Computed values

r²SCAN predicts that a neutral Ta monovacancy in Ta$_{2}$WV$_{3}$C$_{6}$ in #12 (supercell size: 24 atoms) has a DOS near E$_{F}$ (about ±0.4 eV) of 0.392 states/eV per atom.